Computed values

r2SCAN + T-matrix and Boltzmann transport run on beta-gallium(III) oxide, Sb atom occupying a Ga lattice site (SbGa), octahedrally coordinated Ga site, q = +2, defect density 1e20 cm⁻³, without phonon-carrier scattering (remark: this method missed its lab check on dopants that give free carriers; the longest shear waves are probably too slow) finished: mean rate of pure mass-difference scattering of phonons by defects at 1 THz = 0.048 ns⁻¹
HSE06 (partly with r2SCAN force constants) + T-matrix and Boltzmann transport run on 3C-silicon carbide in F-43m, Nb atom occupying a Si lattice site (NbSi), defect charge +1, concentration 1e20 cm⁻³, carrier-phonon scattering not included (remark: the same calculation in r2SCAN missed its lab check on dopants that give free carriers; from a small supercell, whose images affect the defect strongly) finished: mean rate of pure mass-difference scattering of phonons by defects at 2 THz = 0.42 ns⁻¹, mean rate of pure mass-difference scattering of phonons by defects at 3 THz = 3.0 ns⁻¹, mean rate of pure mass-difference scattering of phonons by defects at 4 THz = 16 ns⁻¹, mean rate of pure mass-difference scattering of phonons by defects at 6 THz = 300 ns⁻¹, mean rate of pure mass-difference scattering of phonons by defects at 8 THz = 99 ns⁻¹, mean rate of pure mass-difference scattering of phonons by defects at 12 THz = 56 ns⁻¹